{"compound": "orthorhombic ordered Co2Si0.5Ge0.5", "space_group": "Pmn2_1", "method": "r2SCAN+rVV10", "magnetization M [μB/atom]": 0.53}
{"compound": "cubic Rb2UBr6", "space_group": "Fm-3m", "system": "+4.5% biaxial strain in the (001) plane", "method": "DFT (r2SCAN)", "magnetization M [μB/atom]": 0.22}
{"compound": "monoclinic CrAs3Se6S2", "space_group": "C2/m", "method": "vdW-DF2", "magnetization M [μB/atom]": 0.14}
{"compound": "Co5Pd3", "space_group": "R3m", "system": "spins ferromagnetic", "method": "DFT (PBEsol)", "magnetization M [μB/atom]": 1.21}